First-principles data

With LDA, we obtain for the YSn3(111) surface (Pm-3m, #221) (13.3 Å thick film) a vacuum work function of 4.0 eV.
Calculations on a neutral P interstitial in Al3GaP4 (P-43m) (32-atom cell, from the pure elements) with r2SCAN (remark: doubtful: it includes the strain energy of another functional's geometry) yield a defect formation enthalpy ΔH_f of 3.5 eV.
With PBE, we obtain for the Co2Cu(110) surface (I4/mmm, #139) (7.2 Å thick film) an electronic DOS in a window of about ±0.2 eV centered on the Fermi energy of 0.981 states/eV per atom, a spin polarization near the Fermi level of -63.40 % and a max. atomic spin moment m_s of 1.816 Bohr magnetons.
Calculations on Sb_Ge in GeSiO4 (I-4, #82) (substitution level 1/5) with PBEsol (remark: doubtful) yield a ΔE_sub of 2.5 eV.